DD-RSH-CAM run on KH2PO3S in Cm finished: calculated DD-RSH-CAM direct–fundamental gap difference Eg,dir − Eg = 0.05 eV
DD-RSH-CAM with spin-orbit coupling run on LuCuO2 in R-3m, rhombohedral finished: calculated DD-RSH-CAM direct–fundamental gap difference Eg,dir − Eg = 0.35 eV
DD-RSH-CAM with spin-orbit coupling run on SiSe in Cmc21 finished: calculated DD-RSH-CAM direct–fundamental gap difference Eg,dir − Eg = 0.09 eV
DD-RSH-CAM with spin-orbit coupling run on Ca3Ga4O9 in Cmm2, orthorhombic finished: calculated DD-RSH-CAM direct–fundamental gap difference Eg,dir − Eg = 0.00 eV